Simulation summary

A Zn atom (bonded to 4 O; 3.46 Å from the defect) at an O vacancy holding one H (charge -1; as H on metal; the missing O was bonded to 3 In and 1 Ga; nearest metals In at 1.6 Å, In at 1.8 Å, In at 2.2 Å, Zn at 3.5 Å and Ga at 3.6 Å) in InGaZnO4 in the amorphous phase was studied in DFT (r2SCAN) (remark: not checked against measurements; a learned potential made the glass; metals trap two of the electrons, and in HSE06 such forms are almost never as stable as charge +1; without the cell's charged background, about 0.2 eV higher per unit of positive charge; with the core hole its sign may differ), where its Zn 1s binding energy shift in the initial-state approximation, relative to the Zn mean in the pristine film equals 0.09 eV and its initial-state zinc 1s core-electron binding energy minus that of the same atom without the defect equals 0.08 eV.

Ag on Pb's site in PbZrO3 (Pbam) (on the 4h site with 8 O neighbours at a mean 2.73 Å) was studied in r2SCAN with HSE06 band edges (remark: this method missed its lab check), where its highest thermodynamically stable charge state equals 1 e.

An In atom (bonded to 6 O; 3.85 Å from the defect) at interstitial H (charge -1; as a hydroxyl; nearest metals Zn at 2.4 Å, Ga at 2.5 Å, In at 2.7 Å, In at 2.7 Å and In at 2.7 Å) in amorphous In-Ga-Zn-O (In:Ga:Zn = 2:1:3) was studied in DFT (r2SCAN) (remark: such values missed their lab check, which had only other elements; a learned potential made the glass; metals trap two of the electrons, and in HSE06 such forms are almost never as stable as charge +1; includes a lasting rearrangement of the glass; the sign means little, as η is near 1), where its QCC C_Q for In-115 equals 183 MHz and its asymmetry parameter η of the electric field gradient tensor equals 0.90.

Within rev-vdW-DF2//r2SCAN+rVV10, the reaction Hf(NMe2)4 → C8H23HfN4* + H* (by C-H scission; Hf(NMe2)4 = tetrakis(dimethylamido)hafnium) at a full inhibitor layer of aniline (bound by aniline → C6H6N* + ½ H2; 2.0 per nm²), less one molecule per cell, on clean W(110) (1.48 nm² surface unit cell) (remark: not checked against measurements; an unconfirmed saddle) is found to have an E_TS relative to the separated reactants of -1.64 eV, an E_TS − E_IS, with the adsorbed state as initial state (IS) of 0.39 eV and an increase in TS energy caused by the inhibitor, relative to the uninhibited surface, each at its best site of 1.40 eV.

Within HSE06 on r2SCAN+rVV10 geometries, AlN in the NaCl (B1) structure containing 16.7% beryllium and 16.7% hafnium on the metal sites (zero external stress, random alloy modelled by one Al32Be8Hf8N48 SQS) (remark: the same calculation in r2SCAN+rVV10 missed its lab check) is found to have a total energy relative to the wurtzite structure of 219.9 meV per formula unit.

Within ωB97M-V//r2SCAN+rVV10, the reaction MeSH → SMe* + H* (by S-H scission, opening one of the surface's Si-O bonds; MeSH = methanethiol) on model SiOCH: methylated a-SiO2, 2.8 Si-CH3 nm⁻², 1.4 OH nm⁻² (1.45 nm² surface unit cell) (remark: not checked against measurements; one patch of a glass that a learned potential made; the slab may have a lower form) is found to have a reaction energy before product desorption, relative to the separated reactants of -0.28 eV.

CrB-type VB (DFT-r2SCAN optimised structure, c_0 < a_0 < b_0) was studied in r2SCAN + Boltzmann transport with a constant mean free path (remark: this method missed its lab check), where its low-field ordinary Hall constant at 295 K for a field applied along the a direction (positive if hole-like) equals -5.91 ×10⁻¹⁰ m³/C, its normal Hall coefficient at 295 K (low field along b, negative for n-type conduction) equals -3.15 ×10⁻¹⁰ m³/C, its ordinary Hall resistivity per unit field ρ_H/B at 295 K for weak B along c (negative for electron-like conduction) equals -8.93 ×10⁻¹⁰ m³/C and its 295 K ordinary Hall coeff. (low field, avg. over directions, − for electrons, + for holes) equals -6.00 ×10⁻¹⁰ m³/C.

Within LAK, orthorhombic LuCoGe2 (#63) (r²SCAN geometry, a < c < b setting) is found to have a specific Sharvin conductance, (111) plane of 0.671 ×10¹⁵ S/m².

tetragonal CaCu4P2 (#136) (DFT-r2SCAN optimised crystal structure) was studied in LAK + Boltzmann transport with a constant mean free path (remark: the same calculation in r2SCAN missed its lab check; so anisotropic that a polycrystal's value can lie far from the mean), where its apparent carrier concentration from the magnitude of the mean Hall coefficient at 295 K equals 1.09 ×10²² cm⁻³ and its Hall mobility per nm of mean free path at 295 K equals 1.76 cm²/(V s).

the gas-phase dissociative electron attachment e⁻ + AlCl2(NEt2) → AlCl2 + NEt2⁻ was studied in PBE0-D3(BJ)//ωB97X-D3(BJ) (remark: not checked against measurements), where its thermodynamic threshold energy at 0 K equals 3.16 eV.

Within ωB97X-D3(BJ), the transition state of the gas-phase ligand exchange TaF5 + Al(CH3)3 → Ta(CH3)F4 + Al(CH3)2F (singlet path, step 2 of 2) is found to have a d(Al–F) for the bond formed by the reaction of 1.75 angstrom and a MBO(Al–F) for the bond formed during the reaction of 0.72.

an adlayer of OH on Al/Ir-terminated IrAl(110) (1.02 nm² cell) was studied in r2SCAN+rVV10//rev-vdW-DF2 (remark: not checked against measurements; lies above a mixture of thinner and denser layers in rev-vdW-DF2), where its adsorbate formation energy averaged over the layer, 5.9 nm⁻², with chemical potentials set by H2O(g) and H2(g) equals -0.71 eV and its adsorbate formation energy averaged over the layer, 7.8 nm⁻², with chemical potentials set by H2O(g) and H2(g) equals -0.74 eV.